Calculated properties

| compound | space group | case | theory | remark | result |
|---|---|---|---|---|---|
| In6TeS2Se3 | Cm, no. 8 | freestanding sheet, 1L | r2SCAN+D3(BJ) | - | cleavage energy 0.25 J/m2 |
| Pb3Hf2SnO9 | P3m1, no. 156 | neutral Hf vacancy (V_Hf) (site 1 of 2), 30-atom simulation cell, with respect to the elemental phases | hybrid DFT (HSE06) | doubtful: it includes the strain energy of another functional's geometry | formation energy 16.82 eV |
| Mg5La2Y (110) | I4/mmm, no. 139 | 12.9 Å thick | r2SCAN+SOC | doubtful: it includes the strain energy of another functional's geometry | surface energy 0.88 J/m2 |
| Y2VAsO8 | I-4 | - | DFT-PBEsol | - | shear modulus (Hill average) 66.08 GPa; Young's modulus (Hill average) 173.7 GPa; highest zone-centre vibration of the computed cell 814.6 cm⁻¹; energy of mixing from YVO4 and YAsO4 in the I41/a structure -1.687 meV/atom; Poisson's ratio (Hill average) 0.314; longitudinal speed of sound in a polycrystal 6.879 km/s |
| BaCaAl4O8 | Pm, no. 6 | - | DFT-PBEsol | - | formation energy -3.07 eV/atom |
| AgCu2O4 | C2/c | Pt substituting for Cu, 1 in 8 | DFT-PBEsol | - | substitution energy -0.16 eV |
| Ti3Ag3S8 | R-3m | Sn substituting for Ti, 1 in 6 | DFT (r2SCAN) | - | substitution energy 3.11 eV |
| Y2ScInN4 | Pmm2, no. 25 | - | MACE-MPA-0 (machine-learned potential) | - | volume 13.6 Å³/atom |
| TiPtSi | Pnma, no. 62 | Mn-for-Pt substitution (Mn_Pt), on 1 of 8 sublattice sites | DFT-PBEsol | doubtful: the moment doesn't fit the electron count, so bands are partly filled on this k-mesh | net spin moment of the cell 1.441 μB; largest spin moment on one atom 1.259 μB |
| Zr6C2N (101) | P42/mnm, no. 136 | 9.5 Å thick | BEEF-vdW | - | density of states within about 0.2 eV of the Fermi level 0.776 states/eV per atom |
| Pt2NiCu2Al7 | Cm, no. 8 | neutral Al antisite on the Cu site (Al_Cu) (next to 5 Al and 3 Ni), 36-site supercell | r2SCAN+rVV10+SOC | doubtful | density of states within about 0.4 eV of the Fermi level 0.406 states/eV per atom |
| Ge2STe | Pmc21 | sheet, 2 layers | hybrid DFT (HSE06) | doubtful | ionization energy 4.52 eV |
| SrRhGa (101) | P4/nmm, no. 129 | 11.2 Å thick | DFT (r2SCAN) | - | density of states within about 0.2 eV of the Fermi level 0.752 states/eV per atom |
| Ba2NiAuAs2 | P-6m2, no. 187 | neutral As vacancy (V_As) (next to 3 Ni), 24-atom simulation cell, with respect to the elemental phases | DFT-PBEsol | - | formation energy 2.87 eV |
| Ga6NP5 | P3m1, no. 156 | neutral P vacancy (V_P) (site 5 of 5), 48-atom simulation cell, with respect to the elemental phases | DFT (r2SCAN) | - | formation energy 3.35 eV |
| HfZr3P4 | P3m1 | - | DFT-PBEsol | - | density of states within about 0.4 eV of the Fermi level 0.283 states/eV per atom |
| MoIr2Co (100) | I4/mmm, no. 139 | 5.7 Å thick | vdW-DF-cx | - | net magnetic moment 0.34 μB/atom |
| MgZn3STe3 | Pm, no. 6 | P-for-Te substitution (P_Te) (next to 2 Mg and 2 Zn), on 1 of 12 sublattice sites | hybrid DFT (HSE06) | doubtful: the k-mesh, or the interpolation on it, may be too coarse | calculated widest gap near the Fermi level 1.438 eV |
| MnPt9Sn2 | P4/mmm, no. 123 | neutral Pt vacancy (V_Pt) (site 1 of 4), 24-site supercell | PBEsol+DMFT | - | largest lasting moment of a d shell in the paramagnet 4.115 μB; largest instantaneous moment of a d shell 4.197 μB |
| Ba9In4 | P-1 | neutral In vacancy, 26-atom cell, In-rich | BEEF-vdW | doubtful: it includes the strain energy of another functional's geometry | formation energy 1.26 eV |
| Ga4PAs3 | P-4m2, no. 115 | Ge-for-P substitution (Ge_P), on 1 of 4 sublattice sites | DFT-PBEsol | - | substitution energy 1.29 eV |
| NaSbS2 | - | (001) film, about 11 Å thick, with Tl for the outermost Na | optB86b-vdW | - | calculated smallest direct gap 0.310 eV |
| CrHfCN | P3m1 | neutral C vacancy (site 2 of 3), 48-atom cell | DFT-PBEsol | - | density of states within about 0.4 eV of the Fermi level 0.513 states/eV per atom; spin polarisation near the Fermi level 46.20 %; net spin moment of the cell 23.32 μB; largest spin moment on one atom 2.087 μB |
| Ti2GeN | P63/mmc, no. 194 | Bi-for-Ti substitution (Bi_Ti), doped with 25% bismuth | MN15-L | - | density of states within about 0.4 eV of the Fermi level 0.443 states/eV per atom |